Computed values

According to r2SCAN meta-GGA, ordered W0.375Mo0.625 (space group No. 35) (+1.2% [100] uniaxial strain) has a distance from tungsten to the furthest atom in its first coordination sphere of 2.750 angstrom and a mean transverse strain ε_trans of -0.332 %.

According to r2SCAN meta-GGA, a 2D form of HfS2 (biaxial in-plane strain ε = +3%) has a strain-induced change in total energy of 19.42 meV/atom and an average in-plane stress (tensile positive) of 2.787 N/m.

At the EAM (force field) level, Ag2Al2Au3Cu2 (space group No. 156) shows a mean atomic volume of 16.1 Å³/atom.

According to GFN1-xTB (tight binding), ordered Si0.1Ge0.9 (space group No. 44) (-1.5% (100) biaxial strain) has a strain-induced change in total energy of 4.344 meV/atom and an average in-plane stress (tensile positive) of -1.896 GPa.